Calculated properties

We ran SOGGA on Zr4Hg (C2/m) and found that its formation energy per atom is -0.1 eV atom⁻¹.

When BaNiGe3 (I4mm) is calculated with MACE-MPA-0 (machine-learned potential), the formation energy per atom is -0.4 eV atom⁻¹.

We ran r²SCAN+rVV10 on BaIrPtO6 (P312) (remark: doubtful: it includes the strain energy of another functional's geometry) and found that its formation energy per atom is -1.3 eV atom⁻¹.

We ran GGA-PBEsol on BaPbAu2As2 (P-3m1) and found that its formation energy per atom is -0.5 eV atom⁻¹.